## substitutional W on the Nb site in amorphous NbN, sample mean, one value per site
r²SCAN results
remark: not checked against measurements; a learned potential made the glass; the electronic state varies in some hops; sites were chosen for an easy hop of the host's atom
vacancy exchange barrier with a neighboring Nb vacancy: 1.48 eV
E_a(vacancy hop) − E_a(Nb self-hop), from barrier difference minus vacancy binding: 0.15 eV

## substitutional Ru on the Nb site in amorphous NbN, sample mean, one value per site
RPBE on r2SCAN geometries results
remark: not checked against measurements; a learned potential made the glass; the electronic state varies in some hops; sites were chosen for an easy hop of the host's atom
vacancy exchange barrier with a neighboring Nb vacancy: 1.19 eV
E_a(vacancy hop) − E_a(Nb self-hop), from barrier difference minus vacancy binding: -0.18 eV